Simulation summary

Compound  Symmetry  Case  Functional  Remark  Result
SiH4 on the clean (11-20) surface of 4H-polytype SiC  -  adsorbed as the whole molecule, 0.93 per square nanometre  ωB97M-V//r2SCAN+rVV10  the same calculation in r2SCAN+rVV10 missed its lab check; at best metastable, as a reacted form is lower in r2SCAN+rVV10  E_ads (negative for stable adsorption) -0.66 eV
Li4Ba3Bi4  Immm  structure optimized with r2SCAN, axes chosen so that c > b > a  r2SCAN + Boltzmann transport with a constant mean free path  not checked against measurements; without dispersion, so weakly bound layers or chains may lie too far apart  transverse Lorentz-force magnetoresistance Δρ/ρ (mean over three axes, B × MFP = 100 T nm) 4.8 %; transverse Lorentz-force magnetoresistance Δρ/ρ (mean over three axes, B × MFP = 1000 T nm) 150 %; longitudinal Lorentz-force magnetoresistance Δρ/ρ_0 (three-axis mean, B × mean free path = 100 T nm) 1.2 %; longitudinal Lorentz-force magnetoresistance Δρ/ρ_0 (three-axis mean, B × mean free path = 1000 T nm) 10 %